* α-AlF3(01-12) with one extra AlF3 formula unit, reaction Al* + F* + HI(g) → AlI* + HF(g) at the added Al atom (originally bonded to 5 F), in-plane supercell area: 1.92 nm2: RPBE//r2SCAN+rVV10 (remark: not checked against measurements) reaction energy for uptake of the ligand 0.47 eV
* amorphous HfO2 with 6.7 F per nm², reaction Hf(C2H5)3* + F* + Zn(C2H5)2(g) → Hf(C2H5)4* + ZnF(C2H5)(g) at a top Hf atom (originally bonded to 5 F and 1 O), 1.19 nm² cell: rev-vdW-DF2//r2SCAN+rVV10 (remark: not checked against measurements; a state may be metastable; one patch of a glass that a learned potential made; the surface is metastable, as it has a lower form) reaction energy for uptake of the ligand 2.03 eV
* (0001) surface of fluorinated α-Al2O3, 10.2 F atoms/nm², reaction Al(CH3)* + F* + Al(CH3)3(g) → Al(CH3)2* + AlF(CH3)2(g) at a top Al atom (originally bonded to 3 F and 3 O), rebuilt surface geometry, in-plane cell area 1.37 nm²: HSE06-D3(BJ)//r2SCAN+rVV10 (remark: not checked against measurements; a state may be metastable; the starting site has a lower form; the surface has many rebuilt forms, and lower ones may exist) reaction energy for uptake of the ligand 1.02 eV
* (100)-oriented β-ZrF4 surface, reaction Zr(HCOO)* + F* + HCOOH(g) → Zr(HCOO)2* + HF(g) at a top Zr atom (originally bonded to 6 F), in-plane supercell area: 1.54 nm2: HSE06-D3(BJ)//r2SCAN+rVV10 (remark: not checked against measurements) reaction energy for uptake of the ligand -0.01 eV
* ZnF2(110) slab, reaction Zn* + CO(g) → Zn(CO)* at a top Zn atom (originally bonded to 5 F), in-plane supercell area: 1.65 nm2: RPBE//r2SCAN+rVV10 (remark: not checked against measurements) reaction energy for uptake of the ligand -0.16 eV
* amorphous HfF4, reaction Hf(C2H5)* + F* + C2H6(g) → Hf(C2H5)2* + HF(g) at a top Hf atom (originally bonded to 6 F), 1.39 nm² cell: rev-vdW-DF2//r2SCAN+rVV10 (remark: not checked against measurements; one site of one small amorphous model) reaction energy for uptake of the ligand 2.36 eV
* fluorinated β-Ga2O3(010), with 11.6 F per nm², reaction Ga(NMe2)2* + F* + HNMe2(g) → Ga(NMe2)3* + HF(g) at a top Ga atom (originally bonded to 3 F and 2 O), 1.37 nm² cell: r2SCAN+rVV10 (remark: not checked against measurements; a state may be metastable; the surface is metastable, as it has a lower form) reaction energy for uptake of the ligand 0.97 eV
* LaF3(0001), reaction LaH2* + F* + H2(g) → LaH3* + HF(g) at a top La atom (originally bonded to 9 F), 1.33 nm² cell: rev-vdW-DF2//r2SCAN+rVV10 (remark: not checked against measurements) reaction energy for uptake of the ligand 2.27 eV